Os2Mo2N(0001) slab (P63/mmc), slab: large by r2SCAN meta-GGA -> r²SCAN ΔE_ads(N) -1.36 eV, r²SCAN ΔE_ads(O) -0.59 eV, r2SCAN-calculated ΔΔE_ads(N − O) -0.77 eV
Tc3P(001) slab (I-4), slab: large by r2SCAN meta-GGA -> r²SCAN ΔE_ads(N) -1.44 eV, r²SCAN ΔE_ads(O) -1.25 eV, r2SCAN-calculated ΔΔE_ads(N − O) -0.19 eV
Zn9Ir15Co8(0001) slab (P-6m2), slab: large by r2SCAN meta-GGA -> r²SCAN ΔE_ads(N) -1.09 eV, r²SCAN ΔE_ads(O) -0.14 eV, r2SCAN-calculated ΔΔE_ads(N − O) -0.95 eV
Nb2In4Al (P4/mbm), slab: large by r2SCAN meta-GGA (remark: −1.60 eV on another face) -> r²SCAN ΔE_ads(N) -1.92 eV
Ga4ZnCo5(110) slab (P4/mmm), slab: large by r2SCAN meta-GGA -> r²SCAN ΔE_ads(N) -0.44 eV, r²SCAN ΔE_ads(O) -0.27 eV, r2SCAN-calculated ΔΔE_ads(N − O) -0.17 eV
Os3Mn2Si(100) slab (Immm), slab: large by r2SCAN meta-GGA -> r²SCAN ΔE_ads(N) -0.85 eV, r²SCAN ΔE_ads(O) -0.97 eV, r2SCAN-calculated ΔΔE_ads(N − O) 0.12 eV
CoTc3Ge4(10-11) slab (R3), slab: large by r2SCAN meta-GGA -> r²SCAN ΔE_ads(N) -0.39 eV, r²SCAN ΔE_ads(O) -0.41 eV, r2SCAN-calculated ΔΔE_ads(N − O) 0.03 eV
Ni7B3 (P63mc), slab: large by r2SCAN meta-GGA (remark: −1.00 eV on another face) -> r²SCAN ΔE_ads(N) -0.79 eV
Ir2Mo2B(0001) slab (P63/mmc), slab: large by r2SCAN meta-GGA -> r²SCAN ΔE_ads(N) -0.55 eV, r²SCAN ΔE_ads(O) 0.60 eV, r2SCAN-calculated ΔΔE_ads(N − O) -1.15 eV
IrOs (R-3m), slab: large by r2SCAN meta-GGA (remark: −0.90 eV on another face) -> r²SCAN ΔE_ads(N) -1.29 eV
ZnIr(0001) slab (P-6m2), slab: large by r2SCAN meta-GGA -> r²SCAN ΔE_ads(N) -0.98 eV, r²SCAN ΔE_ads(O) -0.08 eV, r2SCAN-calculated ΔΔE_ads(N − O) -0.90 eV
TaB (I41/amd), slab: large by r2SCAN meta-GGA (remark: −1.45 eV on another face) -> r²SCAN ΔE_ads(N) -2.09 eV